Calculated properties

Within DFT-r2SCAN, PtP3 in Im-3 is found to have a density of 7.08 g/cm³, an energy above competing phases of 154 meV/atom, a cohesive energy of 4.40 eV/atom and a states at Fermi level of 0.46 per eV per atom. Within r2SCAN+U, Ba7 Mn4 O15 in P21/c is found to have a density of 6.13 g/cm³ and an energy above competing phases of -15 meV/atom. Ag1 Zn3 in R-3m was studied in DFT-r2SCAN, where its density equals 8.39 g/cm³, its energy above competing phases equals 54 meV/atom, its cohesive energy equals 1.81 eV/atom and its states at Fermi level equals 0.26 per eV per atom. Within DFT-r2SCAN, As2 C2 Th3 Y1 in C2 is found to have a density of 9.38 g/cm³, an energy above competing phases of 170 meV/atom, a cohesive energy of 6.26 eV/atom and a states at Fermi level of 0.47 per eV per atom. F9 O1 Sb1 W1 in P4/n was studied in r2SCAN+rVV10, where its density equals 5.16 g/cm³, its energy above competing phases equals -4 meV/atom and its cohesive energy equals 4.47 eV/atom. Within r2SCAN+U, Cu3Mg2TaO6 in P63/mcm is found to have a density of 6.05 g/cm³ and an energy above competing phases of 12 meV/atom. PtCdBi in F-43m was studied in r2SCAN+rVV10, where its density equals 12.35 g/cm³, its energy above competing phases equals 9 meV/atom, its cohesive energy equals 3.63 eV/atom and its states at Fermi level equals 0.33 per eV per atom. Measurements on NH4Br (solid, Pm-3m) find a density of 2.4314 g/cm³ (300 K, cubic). Within rev-vdW-DF2, NH4Br in P-43m is found to have a density of 2.53 g/cm³ and an energy above competing phases of -87 meV/atom. Within DFT-r2SCAN, Ge2 K2 O3 in I213 is found to have a density of 3.51 g/cm³, an energy above competing phases of 57 meV/atom and a cohesive energy of 4.17 eV/atom. CeTa3S6 in R32 was studied in DFT-r2SCAN, where its density equals 6.90 g/cm³, its energy above competing phases equals -63 meV/atom and its cohesive energy equals 6.14 eV/atom. Within rev-vdW-DF2, Tl2SrTe2 in P-3m1 is found to have a density of 6.56 g/cm³ and an energy above competing phases of 44 meV/atom. As1 S1 Si1 in Pnma was studied in DFT-r2SCAN, where its density equals 3.24 g/cm³, its energy above competing phases equals 99 meV/atom and its cohesive energy equals 3.84 eV/atom. O2 Ti1 V1 in R-3m was studied in DFT-r2SCAN, where its density equals 5.18 g/cm³, its energy above competing phases equals 126 meV/atom, its cohesive energy equals 6.21 eV/atom and its states at Fermi level equals 0.43 per eV per atom. Within DFT-r2SCAN, Be2 Ni1 O3 in P42/mmc is found to have a density of 4.45 g/cm³ and a cohesive energy of 5.77 eV/atom. Within r2SCAN+rVV10, B1 Be2 Sr1 in Cmmm is found to have a density of 3.01 g/cm³, an energy above competing phases of 335 meV/atom, a cohesive energy of 3.86 eV/atom and a states at Fermi level of 0.35 per eV per atom. Bi4 Na1 Ni4 Sc5 Te2 in P3m1 was studied in DFT-r2SCAN, where its density equals 7.31 g/cm³, its energy above competing phases equals 12 meV/atom and its cohesive energy equals 4.21 eV/atom. C2 Mg1 N2 Si3 in Pmn21 was studied in DFT-r2SCAN, where its density equals 3.20 g/cm³, its energy above competing phases equals 118 meV/atom and its cohesive energy equals 5.78 eV/atom. η-carbide-type Ti4Cu2O was studied in DFT-r2SCAN, where its density equals 6.02 g/cm³, its energy above competing phases equals -37 meV/atom, its cohesive energy equals 5.17 eV/atom and its states at Fermi level equals 0.57 per eV per atom. Within DFT-r2SCAN, C6 Ca2 Y1 in I4/mmm is found to have a density of 2.98 g/cm³, an energy above competing phases of 93 meV/atom, a cohesive energy of 6.20 eV/atom and a states at Fermi level of 0.14 per eV per atom. La3BeTiTe3S4 in P63 was studied in DFT-r2SCAN, where its density equals 5.26 g/cm³, its energy above competing phases equals 101 meV/atom and its cohesive energy equals 5.01 eV/atom. Within DFT-r2SCAN, S3 Se1 Ti2 in P-3m1 is found to have a density of 3.57 g/cm³, an energy above competing phases of 4 meV/atom, a cohesive energy of 4.91 eV/atom and a states at Fermi level of 0.04 per eV per atom. Po1 Se3 in Cmcm was studied in optB86b-vdW, where its density equals 6.59 g/cm³, its energy above competing phases equals 88 meV/atom and its states at Fermi level equals 0.04 per eV per atom. Within r2SCAN+rVV10, Au4 Cs1 in P-6m2 is found to have a density of 9.25 g/cm³, an energy above competing phases of 98 meV/atom, a cohesive energy of 3.25 eV/atom and a states at Fermi level of 0.27 per eV per atom. Br2 Cs1 K7 in R-3m was studied in DFT-r2SCAN, where its density equals 1.48 g/cm³, its energy above competing phases equals 29 meV/atom, its cohesive energy equals 1.71 eV/atom and its states at Fermi level equals 0.50 per eV per atom. As measured, WB2 (hexagonal) has a density of 12.75 g/cm³. hP12-tungsten diboride was studied in DFT-r2SCAN, where its density equals 12.45 g/cm³, its energy above competing phases equals 34 meV/atom, its cohesive energy equals 7.12 eV/atom and its states at Fermi level equals 0.25 per eV per atom. Ba2 Pd1 Rb6 in P-3m1 was studied in r2SCAN+rVV10, where its density equals 2.28 g/cm³, its energy above competing phases equals 22 meV/atom, its cohesive energy equals 1.66 eV/atom and its states at Fermi level equals 0.72 per eV per atom. Within r2SCAN+rVV10, Sb3 Te5 Y4 in P-4m2 is found to have a density of 6.68 g/cm³, an energy above competing phases of 31 meV/atom, a cohesive energy of 4.52 eV/atom and a states at Fermi level of 0.15 per eV per atom. PbBiNiVO6 in R3 was studied in r2SCAN+U, where its density equals 8.61 g/cm³ and its energy above competing phases equals 126 meV/atom. Within DFT-r2SCAN, Ba8 O24 Sb5 Sc3 in Pm-3m is found to have a density of 6.49 g/cm³, an energy above competing phases of 23 meV/atom and a cohesive energy of 5.49 eV/atom. Within r2SCAN+U+rVV10, Al1 F6 Mo1 in P21/c is found to have a density of 4.03 g/cm³ and an energy above competing phases of 7 meV/atom. Zr5Al3C in P63/mcm was studied in DFT-r2SCAN, where its density equals 5.41 g/cm³, its energy above competing phases equals 61 meV/atom, its cohesive energy equals 5.77 eV/atom and its states at Fermi level equals 0.67 per eV per atom. Li4 Lu1 Mg1 P3 in R3m was studied in r2SCAN+rVV10, where its density equals 3.66 g/cm³, its energy above competing phases equals 33 meV/atom and its cohesive energy equals 3.63 eV/atom.